FeTa3O6F6 (P-1); r²SCAN+U+rVV10; bulk modulus B 32 GPa